Computed values

Q: What does r2SCAN+U give for Ca$_{2}$W$_{3}$O$_{8}$ [Cm]?
A: The electron mass (along b) is 1.8 m_e and the electron mass (along c) is 20 m_e.

Q: What does DFT-r2SCAN give for SrIr3Zn2 [P6/mmm]?
A: The volume is 17 Å³ per atom.